Computed values

ordered In0.5Al0.5P in No. 115, bismuth at the indium position by hybrid DFT (HSE06) => distance from the Bi atom to its nearest neighbour, P (charge +2) 2.58 Å, displacement of the Bi atom from the lattice site (charge +2) 0.01 Å, distance from the Bi atom to its nearest neighbour, P (charge +1) 2.65 Å, displacement of the Bi atom from the lattice site (charge +1) 0.01 Å, distance from the Bi atom to its nearest neighbour, P (charge 0) 2.72 Å, displacement of the Bi atom from the lattice site (charge 0) 0.01 Å